AgAlTiSe4 (No. 82) was studied in HSE06 hybrid DFT, where its theoretical electronic band gap equals 2.02 eV.